Simulation summary

Formula; Space group; System; Functional; Calculated band gap [eV]
Rh₁₃Cr₃; No. 38; at p = 16 GPa; BLYP; 0.00
Ga3Al2P2Sb3; I-4m2; +3% shear strain between [110] and [001]; DFT-HSE06; 0.91